## KCsKr4Te (P-6m2)
r²SCAN results
density: 3.36 g/cm³
cohesive energy: 0.94 eV/atom

## CsScSiO4 (F-43m)
DD-r2SCANH with spin-orbit coupling results
computed band gap: 7.96 eV